Calculated properties

RuSi [Pm-3m], under a constant hydrostatic tension of 2 GPa, in tension along [111], other stresses relaxed, stress and strain counted from the hydrostatic state; r²SCAN (remark: past the first instability in r2SCAN); bond distance r_Ru–Si (bond with the largest elongation, ε_tensile = 7.5%) 2.719 angstrom; bond distance r_Ru–Si (bond with the largest elongation, ε_tensile = 10%) 2.782 angstrom; bond distance r_Ru–Si (bond with the largest elongation, ε_tensile = 12.5%) 2.845 angstrom; bond distance r_Ru–Si (bond with the largest elongation, ε_tensile = 15%) 2.908 angstrom; bond distance r_Ru–Si (bond with the largest elongation, ε_tensile = 17.5%) 2.972 angstrom; bond distance r_Ru–Si (bond with the largest elongation, ε_tensile = 20%) 3.035 angstrom